Compound & Space group & Theory & Occupation n_3d per Ti atom & EF-referenced center of mass of the occupied Ti 3d partial DOS [eV] & Occupation n_4d per Nb atom & EF-referenced center of mass of the occupied Nb 4d partial DOS [eV] & Occupation n_4d per Rh atom & EF-referenced center of mass of the occupied Rh 4d partial DOS [eV] \\
\hline
tetragonal Ti2NbRh & P4/mmm, No. 123 & r²SCAN & 2.8 & -1.81 & 4.5 & -1.71 & 8.3 & -3.33 \\